Within DLPNO-CCSD(T)/CBS//B3LYP-D4 plus ωB97M-V/SMD solvation, the cleavage of the Si-N bond in Si(OH)3-NH2 (Si3N4 cluster model) by aqueous HF in the presence of HCl (3 extra explicit H2O, [preassociated etchant] = 1 M, associative mechanism) (remark: this method missed its lab check; ωB97M-V's Si-N barriers are far below those from measured etch rates) is found to have a Gibbs energy barrier at 25 °C (largest rise from the reactants or any minimum reached first, even off the path) of 20.3 kJ/mol and a log10 of the Eyring rate per bond in s⁻¹ (25 °C, 1 mol/L of preassociated etchant) of 9.2. Within ωB97M-V/C-PCM//B3LYP-D4, silicon–carbon bond cleavage by HF under aqueous conditions for SiC or SiCO modeled as the cluster SiF3-CH(SiH3)2 (3 additional explicit H₂O, etchant at 1 mol L⁻¹, associative reaction path) (remark: this method missed its lab check) is found to have a Gibbs energy barrier at 25 °C (largest rise from the reactants or any minimum reached first) of 155.8 kJ/mol and a log10 of the Eyring rate per bond in s⁻¹ (25 °C, 1 mol/L of etchant) of -14.5. the aqueous cleavage of the Si-O bond of SiF-O at a corner of the cage Si4O6, whose other corners bear H (a cluster model of SiO2) by F⁻ (3 further explicit waters, etchant at 1 mol/L, associative path) was studied in LC-ωPBE-D3(BJ)/SMD//B3LYP-D4 (remark: this method missed its lab check; rough, as its top isn't a saddle), where its Gibbs energy barrier at 25 °C (largest rise from the reactants or any minimum reached first) equals 44.4 kJ/mol and its log10 of the Eyring rate per bond in s⁻¹ (25 °C, 1 mol/L of etchant) equals 5.0. aqueous-phase HCl attack cleaving the Zr–N linkage of the Zr(OH)3-NHZr(OH)3 cluster representing an oxidized zirconium nitride surface (3 extra explicit H2O, [preassociated etchant] = 1 M, via initial coordination of the entering group to the metal) was studied in PBE0-D3(BJ)/SMD//B3LYP-D4 (remark: this method missed its lab check; rough, as its top isn't a saddle; the metal has fewer neighbors than in many solids, so may react far more easily than its film; the metal may hold too few waters; ωB97M-V's barriers on metals are below measured ones; forms with a further bridge, which can be much lower, were left out), where its Gibbs energy barrier at 25 °C (largest rise from the reactants or any minimum reached first) equals 52.5 kJ/mol and its log10 of the Eyring rate per bond in s⁻¹ (25 °C, 1 mol/L of preassociated etchant) equals 3.6. Within DLPNO-CCSD(T)/CBS//B3LYP-D4 plus ωB97M-V/SMD solvation, the aqueous-phase reaction SiH3-SiH3 + H2F3⁻ (Si–Si cleavage, Si cluster model) (with 3 extra explicit water molecules and 1 M etchant, via an associative route other than the lowest route identified) (remark: this method missed its lab check) is found to have a Gibbs energy barrier at 25 °C (largest rise from the reactants or any minimum reached first) of 112.9 kJ/mol. Within ωB97M-V/C-PCM//B3LYP-D4, Si–Si bond rupture in aqueous medium with F⁻ as the etching species (silicon represented by the cluster Si(SiH3)3–SiH3) (3 more waters included explicitly, 1 mol dm⁻³ etchant, proceeds directly with no adduct) (remark: this method missed its lab check) is found to have a Gibbs energy barrier at 25 °C (largest rise from the reactants or any minimum reached first) of 126.9 kJ/mol and a log10 of the Eyring rate per bond in s⁻¹ (25 °C, 1 mol/L of etchant) of -9.4. the aqueous cleavage of the Si-H bond of Si-H at a corner of a ten-atom cage cut from silicon and capped with H, as on a (111) face (a cluster model of silicon) by water (neat H₂O, associative path, 3 added explicit H₂O) was studied in PBE0-D3(BJ)/SMD//B3LYP-D4 (remark: this method missed its lab check), where its Gibbs energy barrier at 25 °C (largest rise from the reactants or any minimum reached first) equals 135.1 kJ/mol and its log10 of the Eyring rate per bond in s⁻¹ (25 °C, in pure water) equals -10.9. Within r²SCAN-D4/SMD//B3LYP-D4, the Ge–Si bond-breaking reaction of the SiGe model cluster GeH2(SiH3)-SiH3 with HF and AcOH in water (direct mechanism with no adduct intermediate, 3 additional explicit waters, preformed etchant complex at 1 mol/L) (remark: this method missed its lab check; ωB97M-V's barriers for Ge and SiGe are far above those from measured etch rates) is found to have a Gibbs energy barrier at 25 °C (largest rise from the reactants or any minimum reached first) of 161.4 kJ/mol and a log10 of the Eyring rate per bond in s⁻¹ (25 °C, 1 mol/L of preassociated etchant) of -15.5. Within ωB97M-V/SMD//B3LYP-D4, the aqueous cleavage of the Si-Si bond of SiH(OH)-SiH2 in the ring SiH(OH)(SiH2)3 (a cluster model of amorphous silicon) by water (3 further explicit waters, in pure water, direct path with no adduct) (remark: this method missed its lab check) is found to have a Gibbs energy barrier at 25 °C (largest rise from the reactants or any minimum reached first) of 63.0 kJ/mol and a log10 of the Eyring rate per bond in s⁻¹ (25 °C, in pure water) of 1.8. Within LC-ωPBE-D3(BJ)/SMD//B3LYP-D4, the aqueous cleavage of the Si-O bond of Si(OH)3-OAl(OH)3⁻ (a cluster model of a silicate of Al) by water (neat H₂O, associative path, 3 added explicit H₂O) (remark: this method missed its lab check; the metal has fewer neighbors than in many solids, so may react far more easily than its film; the metal may hold too few waters; forms with a further bridge, which can be much lower, were left out) is found to have a Gibbs energy barrier at 25 °C (largest rise from the reactants or any minimum reached first) of 107.1 kJ/mol and a log10 of the Eyring rate per bond in s⁻¹ (25 °C, in pure water) of -6.0. Within ωB97M-V/C-PCM//B3LYP-D4, the F⁻-mediated aqueous-phase reaction of H2O with the silicon cluster model Si(SiH3)2(OH)-SiH3 that breaks the Si–Si bond (3 more waters included explicitly, 1 mol dm⁻³ etchant, proceeds directly with no adduct) (remark: this method missed its lab check) is found to have a Gibbs energy barrier at 25 °C (largest rise from the reactants or any minimum reached first) of 75.6 kJ/mol and a log10 of the Eyring rate per bond in s⁻¹ (25 °C, 1 mol/L of etchant) of -0.5. the oxidation of the Ge–Si bond in the SiGe cluster model GeF3-SiH3 by HO2⁻ in water (1 M etchant, +3 explicit H2O, multi-step oxidation) was studied in PBE0-D3(BJ)/SMD//B3LYP-D4 (remark: this method missed its lab check; ωB97M-V's barriers for Ge and SiGe are far above those from measured etch rates), where its Gibbs energy barrier at 25 °C (largest rise from the reactants or any minimum reached first) equals 56.2 kJ/mol and its log10 of the Eyring rate per bond in s⁻¹ (25 °C, 1 mol/L of etchant) equals 2.9. rupture of the silicon–oxygen bond of the low-k organosilicate model compound Si(CH3)3-OSiH3 by HF in an aqueous medium (3 additional explicit H₂O, etchant at 1 mol L⁻¹, associative reaction path) was studied in PBE0-D3(BJ)/SMD//B3LYP-D4 (remark: this method missed its lab check), where its Gibbs energy barrier at 25 °C (largest rise from the reactants or any minimum reached first) equals 111.9 kJ/mol and its log10 of the Eyring rate per bond in s⁻¹ (25 °C, 1 mol/L of etchant) equals -6.8. the aqueous cleavage of the Si-Si bond of Si(SiH3)2(OH)-SiH3 (a cluster model of silicon) by HF (3 further explicit waters, etchant at 1 mol/L, associative path) was studied in LC-ωPBE-D3(BJ)/SMD//B3LYP-D4 (remark: this method missed its lab check), where its Gibbs energy barrier at 25 °C (largest rise from the reactants or any minimum reached first) equals 110.1 kJ/mol and its log10 of the Eyring rate per bond in s⁻¹ (25 °C, 1 mol/L of etchant) equals -6.5. the oxidation of the Si–Ge bond in the SiGe cluster model SiH2(GeH3)-GeH3 by HO2⁻ in water (1 M etchant, +3 explicit H2O, multi-step oxidation) was studied in PBE0-D3(BJ)/SMD//B3LYP-D4 (remark: this method missed its lab check; ωB97M-V's barriers for Ge and SiGe are far above those from measured etch rates), where its Gibbs energy barrier at 25 °C (largest rise from the reactants or any minimum reached first) equals 47.5 kJ/mol and its log10 of the Eyring rate per bond in s⁻¹ (25 °C, 1 mol/L of etchant) equals 4.5. Within LC-ωPBE-D3(BJ)/SMD//B3LYP-D4, the aqueous cleavage of the Si-O bond of Si(OSiH3)2(CH3)-OSiH3 (a cluster model of a low-k organosilicate) by water (helped by F⁻) (3 additional explicit water molecules, 1 M etchant, direct pathway without an adduct, not the lowest path found) (remark: this method missed its lab check) is found to have a Gibbs energy barrier at 25 °C (largest rise from the reactants or any minimum reached first) of 116.0 kJ/mol.